Computed values

Task: estimate the PBEsol result for the (100) facet of WP (I41md, tetragonal) (6.4 Å thick film).
Answer: DOS within ~0.2 eV of E_F 0.670 states/eV per atom

Q: What does LDA give for the In_Pb defect in TaPbS2 (P63/mmc, hexagonal) (1 out of 8) (remark: doubtful)?
A: The energy of substitution is 0.1 eV.

Task: estimate the PBEsol result for Si substituting for Ga in Th2Ga (I4/mcm) (1 in 8).
Answer: energy of substitution -0.5 eV

Q: What does LDA give for a neutral Sc vacancy (next to 3 Se and 3 Te) in GeSc2Se2Te2 (R3m) (28-atom cell)?
A: The DOS within ~0.4 eV of E_F is 0.276 states/eV per atom.